First-principles data

Crystal, Symmetry, Case, Method, Remark, Result
F3 O1 W1, Cmcm, "atomically thin sheet, 1 ML", vdW-DF2, doubtful, vacuum work function 5.81 eV
Mo1 Re1 Te8 V1 W1, Cm, -, HSE, doubtful: it includes the strain energy of another functional's geometry, ΔE_mix vs. Imm2 Mo2VReTe8 and Imm2 W2VReTe8 -0.647 meV atom⁻¹
Ag4 In1, R-3m, -, GGA-PBEsol, doubtful, electronic density of states near the Fermi level (within about 0.2 eV) 0.319 states/eV per atom
Ca1 Ge3 Rh1, I4mm, "calcium-site magnesium, site fraction 1/5", LDA, doubtful: it includes the strain energy of another functional's geometry, energy of substitution 2.16 eV